Calculated properties

r2SCAN+rVV10 run on F/Ir(111) with 15.7 F atoms nm⁻² adsorbed on the originally clean surface, 0.76 nm² cell (remark: from a provisional projection) finished: F-Ir ICOHP (avg.), added F attached to 1 Ir = -4.56 eV, mean BO(F–Ir) by ICOBI, added F bonded to 1 Ir = 0.51